fct CoPt, point defect Zn_i
functional: r²SCAN
insertion voltage V_ins (one Zn atom added): -0.69 V
relaxation volume of one Zn interstitial: 21.1 Å3
net cell magnetic moment change ΔM for one added Zn atom: 0.91 μB

Ni5B2 (space group C2/c), point defect Zn_i
functional: r²SCAN
remark: with one B atom pushed out of its site
insertion voltage V_ins (one Zn atom added): -1.06 V
relaxation volume of one Zn interstitial: 15.5 Å3

Mn4Ni15Ga (space group P4/mmm), point defect Zn_i
functional: r²SCAN
remark: with one Ni atom pushed out of its site
insertion voltage V_ins (one Zn atom added): -1.42 V
relaxation volume of one Zn interstitial: 21.6 Å3

Ba2Pd3In5 (space group Ibam), interstitial Zn
functional: r²SCAN
insertion voltage V_ins (one Zn atom added): -0.28 V
relaxation volume of one Zn interstitial: 15.3 Å3
net cell magnetic moment change ΔM for one added Zn atom: 0.00 μB

NiCu15 (space group P-6m2), point defect Zn_i
functional: r²SCAN
remark: with one Cu atom pushed out of its site
insertion voltage V_ins (one Zn atom added): -1.48 V
relaxation volume of one Zn interstitial: 23.7 Å3

SrNb4O6 (space group P4/mmm), point defect Zn_i
functional: r²SCAN
remark: with one Nb atom pushed out of its site
insertion voltage V_ins (one Zn atom added): -1.91 V
relaxation volume of one Zn interstitial: 7.7 Å3